First-principles data

Compound & Space group & Method & Result \\
\hline
orthorhombic CuFe$_{2}$Sc$_{6}$ & Immm, No. 71 & DFT (r2SCAN) & ΔH$_{f}$ -0.03 eV per atom \\
hexagonal Pd$_{6}$YCa & P$\bar{6}$m2, No. 187 & DFT (r2SCAN) & shortest Pd–Pd distance 2.83 Å; shortest Ca–Pd distance 2.91 Å; shortest Y–Pd distance 2.91 Å \\